Within PBEsol, a substitutional Rh impurity in Si (silicon) (defect charge of +1) (remark: from a small supercell, whose images affect the defect strongly) is found to have an on-site IFC of Rh (isotropic) of 14.3 eV/Å².
Within r²SCAN, a Rh-on-Si substitution in 3C-silicon carbide (defect charge of +1) is found to have an on-site IFC of Rh (isotropic) of 20.0 eV/Å².
Within HSE06, a Rh-on-Al substitution in α-aluminum oxide (R-3c) (zero net charge) is found to have a smallest eigenvalue of the on-site force-constant matrix of Rh of 41.7 eV/Å², a middle eigenvalue of the on-site force-constant matrix of Rh of 44.0 eV/Å² and a maximum principal value of the onsite force-constant tensor Φii of the rhodium atom of 44.0 eV/Å².